DFT results

When ZnTe (F-43m) is measured, the formation enthalpy is -30 kcal/mol, or -0.65 eV/atom (298 K). We ran r2SCAN+D4 on ZnTe (space group P4/nmm) and found that its heat of formation is -0.41 eV atom⁻¹.
We ran r²SCAN on TaPt2Cu (space group Pmmn) and found that its heat of formation is -0.64 eV atom⁻¹.
We ran r²SCAN on GaAl2P3 (space group Cc) and found that its heat of formation is -0.67 eV atom⁻¹.
When Ag2HgSnTe2S2 (space group P1) (NM calculation) is calculated with r2SCAN+rVV10, the heat of formation is -0.20 eV atom⁻¹.
We ran r²SCAN on InAl7Ta16O48 (space group Fmmm) and found that its heat of formation is -3.01 eV atom⁻¹.
We ran GGA-PBEsol on Hg3Se2S (space group Imm2) and found that its heat of formation is -0.20 eV atom⁻¹.
When 1T-TaTe2 (space group P-3m1) is calculated with rev-vdW-DF2, the heat of formation is -0.30 eV atom⁻¹.
We ran HSE on Ba3P6O6N8 (space group P-3) and found that its heat of formation is -1.69 eV atom⁻¹.
We ran r2SCAN+rVV10 on Sn4TeSe3 (space group Pmn21) and found that its heat of formation is -0.39 eV atom⁻¹.
When Sc2Zn3Ga3 (space group Pmmm) is calculated with MS2, the heat of formation is -0.46 eV atom⁻¹.
When Sc5O2 (space group C2/m) is calculated with r²SCAN, the heat of formation is -1.81 eV atom⁻¹.
When CdSnAs2 (I-42d) is measured, the formation enthalpy is -60.7 kJ/mol. When chalcopyrite CdSnAs2 is calculated with r2SCANh, the heat of formation is -0.21 eV atom⁻¹.
When BiZrO4 (space group P-1) is calculated with r2SCAN+D4, the heat of formation is -2.43 eV atom⁻¹.
When Sn3WO6 (space group C2/c) is calculated with HSEsol, the heat of formation is -1.64 eV atom⁻¹.
We ran r²SCAN on η-Ti3N2 and found that its heat of formation is -1.67 eV atom⁻¹.
We ran r²SCAN on Al2CTe (space group Pna21) and found that its heat of formation is -0.29 eV atom⁻¹.